r2SCAN predicts that Ga$_4$CoCr in P4/mmm, no. 123 has a B$_0$ of 97 GPa.
r2SCAN predicts that SnGe in Pnnm has a B$_0$ of 54 GPa.
r2SCAN gives Th2COTe in I-4m2 a B$_0$ of 79 GPa.
r2SCAN predicts that CaNa$_4$TeI$_4$ in I4/mmm, no. 139 has a B$_0$ of 21 GPa.
r2SCAN gives Ir3InB2 in P-62m a B$_0$ of 266 GPa.
r2SCAN gives TiFeN$_2$ in R$\bar{3}$m, no. 166 (NM calculation) a B$_0$ of 313 GPa.
r2SCAN gives BaHg2(AsO4)2 in P-1 a B$_0$ of 45 GPa.
r²SCAN+rVV10 gives AsTeBr in F$\bar{4}$3m, no. 216 a B$_0$ of 25 GPa.